First-principles data

Q: What does RPBE on r²SCAN geometries give for interstitial O atom at a coherent twin interface on the (111) plane of platinum (Pt) in Fm-3m (remark: not checked against measurements)?
A: The segregation energy (on the lowest site in the fault, negative if bound) is -0.209 eV.

Task: estimate the BEEF-vdW on rescaled rev-vdW-DF2 geometries result for one silver atom incorporated on the nickel sublattice of NiAl at 1.4 Å below the aluminum-terminated (100) face (remark: the same calculation in rev-vdW-DF2 missed its lab check on pure metals; metastable, as a structure with a displaced host atom lies lower; reference state: run without spin, though it may be magnetic).
Answer: segregation energy (from the like site 4.3 Å deep, negative if this site is favored) -0.18 eV

Task: estimate the HSE06 on r²SCAN geometries (VASP) result for interstitial Li at the I3-type (T2) stacking fault on the (0001) plane in germanium (Ge) in P6_3/mmc (in the q = +1 charge state) (remark: not checked against measurements).
Answer: segregation energy (on the lowest site in or beside the fault, negative if bound) 0.024 eV

Task: estimate the BEEF-vdW on rescaled rev-vdW-DF2 geometries result for substitutional Si replacing one N atom at a depth of 2.1 Å beneath the TiN(100) surface (remark: the same calculation in rev-vdW-DF2 missed its lab check on pure metals; reference state: run without spin, though it may be magnetic).
Answer: segregation energy (from the like site 4.3 Å deep, negative if this site is favored) -0.26 eV

Q: What does RPBE on rescaled rev-vdW-DF2 geometries give for cobalt replacing one host atom in the outermost plane of the ruthenium (10-10) surface (remark: the same calculation in rev-vdW-DF2 missed its lab check on pure metals; its moment differs between functionals, so its structure may too; reference state: its moment differs between functionals, so its structure may too; reference state: a lower magnetic state may have been missed)?
A: The segregation energy (from the like site 4.6 Å deep, negative if this site is favored) is -0.44 eV.

Task: estimate the PBEsol on r²SCAN geometries result for Al substituting for Ti at the I2 intrinsic stacking fault on (0001) in titanium (Ti) in P6_3/mmc (remark: not checked against measurements).
Answer: segregation energy (on the site nearest the fault plane, negative if bound) -0.205 eV